DFT results

orthorhombic Ca1 F6 Th1 (Pmma) by GGA-PBEsol → ρ 6.46 g/cc
triclinic Cu1 Mg1 Mn3 O12 Ti3 (P1) by r²SCAN → ρ 4.74 g/cc, energy relative to the most stable decomposition products 54 meV/atom, cohesive energy 5.75 eV per atom
tetragonal Ga3 Mn1 Th1 (P42/mmc) by r²SCAN → ρ 8.62 g/cc, energy relative to the most stable decomposition products 41 meV/atom, cohesive energy 4.04 eV per atom, DOS(E_F) 0.34 per eV per atom
orthorhombic Cl5 Cs1 Th1 (Pnma) by r2SCAN+rVV10 → ρ 3.59 g/cc, energy relative to the most stable decomposition products 39 meV/atom, cohesive energy 4.49 eV per atom
rhombohedral Ca1 Nb2 O6 Sr1 (R3) by GGA-PBEsol → ρ 5.05 g/cc, DOS(E_F) 0.35 per eV per atom
orthorhombic Fe3 O4 (I212121) by r2SCAN+U → ρ 5.07 g/cc [measured: Fe3 O4 (magnetite, inverse spinel, Fd-3m): density = 5.18 g/cm³]
LiHSe (P4/nmm) by r2SCAN+rVV10 → ρ 2.65 g/cc, energy relative to the most stable decomposition products 40 meV/atom, cohesive energy 2.91 eV per atom
tetragonal Fe1 Mn1 Pt2 (I4/mmm) by r²SCAN → ρ 14.35 g/cc, energy relative to the most stable decomposition products 39 meV/atom, cohesive energy 5.33 eV per atom, DOS(E_F) 0.38 per eV per atom